First-principles data

amorphous ternary oxide containing gallium and zinc in a mole ratio of 2 to 1, Ga atom (bonded to 4 O; 3.82 Å from the defect) at interstitial H (charge -1; as a hydroxyl; nearest metals Ga at 2.4 Å, Zn at 2.5 Å, Zn at 2.6 Å, Zn at 2.6 Å and Ga at 2.7 Å) / LAK on r2SCAN geometries (remark: such values missed their lab check; a learned potential made the glass; metals trap two of the electrons; includes a lasting rearrangement of the glass) / C_Q (e²qQ/h) of ⁷¹Ga: -18.0 MHz